DFT results

V2Ru5AlB2 [No. 127] was studied in r2SCAN, where its nearest neighbours (Ru–B) equals 2.12 Å, its nearest neighbours (Ru–Al) equals 2.51 Å and its nearest neighbours (V–B) equals 2.54 Å.

GdAsTe [No. 62] was studied in HSE06, where its calculated band gap equals 0.52 eV.

Bi2NiScO6 [No. 7] was studied in HSE06, where its sizes of the largest moments within atomic spheres (Ni) equals 1.72 μB and its sizes of the largest moments within atomic spheres (O) equals 0.20 μB.

Within r2SCAN+U, GdMnTeO6 [No. 15] is found to have an electrons per atom (filled shells, Te 5s) of 0.7, a band centre from the valence band top (filled shells, Te 5s) of -10.44 eV, an electrons per atom (filled shells, Te 5p) of 1.2, a band centre from the valence band top (filled shells, Te 5p) of -6.63 eV, an electrons per atom (filled shells, O 2p) of 5.0 and a band centre from the valence band top (filled shells, O 2p) of -3.73 eV.

BaPt2Cd4 [No. 136] was studied in r2SCAN, where its calculated band gap with spin-orbit coupling equals 0.00 eV.

Within r2SCAN, FeCo4Zn2 [No. 65] is found to have a magnetic moment of 1.43 μB per atom.

Within r2SCAN+SOC, LaYCu2O2Te2 [No. 99] is found to have a valence spin splitting of 0.00 meV, a conduction spin splitting of 15 meV and a conduction spin splitting coefficient α of 0.10 eV Å.

Within r2SCAN, TaPd5Pt6 [Immm] (remark: metallic, and in good metals electrons carry most of the heat) is found to have a bulk over shear modulus of 3.13, a longitudinal sound speed of 4.41 km/s, a transverse sound speed of 2.09 km/s, a mean sound speed of 2.35 km/s, a Debye temperature of 282 K and a minimum lattice thermal conductivity of 0.78 W/(m K).

Within r2SCAN, Zr12AgAl3 [P4/mmm] is found to have a permittivity at 633 nm (ε1) of -3.8 and a permittivity at 633 nm (ε2) of 21.

Within r2SCAN+SOC, VNi6Pt5 [No. 71] is found to have an orbital moments (spins along b, V) of 0.005 μB and an orbital moments (spins along c, V) of 0.012 μB.

Au6Zn8In [No. 148] was studied in r2SCAN, where its volume equals 17.8 Å³ per atom.

Within r2SCAN+rVV10, C7H6CdN4S2 [No. 14] is found to have a distance to the next valence band of 0.00 eV.